Computed values

DFT-PBEsol run on FrScSe2 (P63/mmc), (11-20) surface, 10.0 Å film finished: ionization potential = 3.88 eV
PET-OMat-S (machine-learned potential) run on monoclinic AuBa2N2 (C2/c) finished: volume = 25.9 Å³/atom
DFT-r2SCAN run on cubic SnCaSr (F-43m), (110) surface, t_film = 8.2 Å finished: electron affinity = 3.01 eV
DFT-PBEsol run on cubic Al2CuO4 (Fd-3m) finished: density of states within about 0.4 eV of the Fermi level = 0.484 states/eV per atom, spin polarisation near the Fermi level = -70.37 %, largest spin moment on one atom = 0.632 μB